First-principles data

We ran DFT-r2SCAN on an O atom (bonded to 2 In, 1 Ga and 1 Zn at 1.88 to 2.39 Å) in In-Ga-Zn oxide (amorphous, 5:1:6 metal atomic ratio) (non-defective cell, melt-quench realization 5) (remark: such values missed their lab check; a learned potential made the glass; the sign means little, as η is near 1) and found that its ¹⁷O QCC (C_Q) is 1.88 MHz and its ηQ is 0.94.